{"formula": "Mo⁺ production in the gas phase through e⁻ + MoS → Mo⁺ + S + 2e⁻", "xc": "PBE0-D3(BJ)//ωB97X-D3(BJ)", "remark": "not checked against measurements", "minimum energy thermochemically required for the reaction at 0 K [eV]": 10.87}